Computed values

AuAg5Te4 (space group No. 12)
functional: r2SCAN+rVV10
shortest Au–Te bond length: 2.68 Å
shortest Ag–Te bond length: 2.79 Å

Ag4PdLa (space group No. 216)
functional: r²SCAN
nearest-neighbour spacing d(Ag–Ag): 2.74 Å
shortest Pd–Ag bond length: 3.23 Å
shortest La–Ag bond length: 3.24 Å

InAuHf (space group No. 139)
functional: r²SCAN
nearest-neighbour spacing d(In–In): 2.80 Å
shortest Hf–Au bond length: 2.87 Å

PuHg3Se2Cl6 (space group No. 12)
functional: r2SCAN+rVV10
shortest Hg–Se bond length: 2.54 Å
shortest Pu–Cl bond length: 2.59 Å

Bi4ScPaCa2 (space group No. 10)
functional: r2SCAN+rVV10
shortest Sc–Bi bond length: 3.04 Å
shortest Pa–Bi bond length: 3.08 Å
shortest Ca–Bi bond length: 3.21 Å

VBiTlCl6 (space group No. 163)
functional: r2SCAN+U+rVV10
shortest V–Cl bond length: 2.51 Å
shortest Bi–Cl bond length: 2.72 Å
shortest Tl–Cl bond length: 3.15 Å

W2Fe3Sr5O15 (space group No. 87)
functional: r2SCAN+U
shortest W–O bond length: 1.90 Å
shortest Fe–O bond length: 1.93 Å
shortest Sr–O bond length: 2.55 Å

LaPtAs (space group P63/mmc)
functional: r²SCAN
shortest Pt–As bond length: 2.53 Å
shortest La–As bond length: 3.21 Å
shortest La–Pt bond length: 3.21 Å